Simulation summary

ordered In0.5Ga0.5P0.25As0.5Sb0.25 (Pmm2); HSE06 (remark: doubtful: it includes the strain energy of another functional's geometry); energy relative to the composition-weighted average of In4PAs2Sb and Ga4PAs2Sb in their Pmm2 forms 23.81 meV atom⁻¹